Simulation summary

Hf4MnZn3 intermetallic (No. 123) by r²SCAN -> D_calc 11.70 g/cc, formation energy with respect to competing phases 16 meV/atom, cohesive energy per atom 4.38 eV per atom, electronic density of states at the Fermi level N(EF) 0.36 per eV per atom